Simulation summary

SrCuO2 (Cmcm) by r²SCAN → largest spin moment within a sphere 0.50 μB
TiCoRbSe3 (P21/m, No. 11) by r²SCAN → largest spin moment within a sphere 1.85 μB